According to transition-state theory on rev-vdW-DF2//r2SCAN+rVV10 (no better than guessing on published processes), the initial uptake of MoCl5 after the inhibitor 3-hexyne (100 Pa; a full layer wherever it stays) on bare W(110) versus amorphous Si3N4 with 4.3 NH2 and 4.3 NH per nm² (precursor at 10 Pa) (remark: this method missed its lab check on sticking probabilities; first steps on ideal surfaces, not a film's selectivity; one patch of a glass that a learned potential made; the limits are for a further step that takes 1 s or no time; the slab has a lower form; this approach missed its lab check on selectivity; uptake on Si3N4 may be too high; uptake on W(110) is rough) has a lower estimate of log10 of the relative uptake rate, W(110) vs. Si3N4, at T = 250 °C of -19.0, a lower estimate of log10 of the relative uptake rate, W(110) vs. Si3N4, at T = 400 °C of -18.2, a lower estimate of log10 of the relative uptake rate, W(110) vs. Si3N4, at T = 550 °C of -18.2, an upper limit of log10 of the uptake rate on W(110) over that on Si3N4 at 250 °C of -11.7, an upper limit of log10 of the uptake rate on W(110) over that on Si3N4 at 400 °C of -9.6 and an upper limit of log10 of the uptake rate on W(110) over that on Si3N4 at 550 °C of -7.7.